Formula	System	Method	avg. d(Ti–O_ligand) [Å]	Mean Ti–O(H2O) bond length [Å]	Count of donated hydrogen bonds to outer-sphere water	Count of accepted hydrogen bonds from outer-sphere water
aqueous [Ti(H3SiO4)(H2O)5]²⁺	octahedral, doublet, ligand bound by 1 O, protonated at O ×3; ligand, in any protonation state: silicate	B3LYP-D4/C-PCM with 12 explicit outer waters	1.854	2.130	12	3